{"formula": "Co diffusion along the coincidence interface of Cu(111) with Al-terminated wurtzite AlN(0001)", "case": "13:9 lattice match, 13.9° rotation, strains of -2.2% and -2.2% in AlN", "xc": "RPBE", "remark": "the same calculation in r2SCAN missed its lab check; an idealized interface", "diffusion barrier of the Co_CuV_Cu pair along [-101] [eV]": 0.78, "diffusion barrier of the Co_CuV_Cu pair along [1-21] [eV]": 0.78, "Em of the Co interstitial/interstitialcy along [-101] [eV]": 0.92, "Em of the Co interstitial/interstitialcy along [1-21] [eV]": 0.92}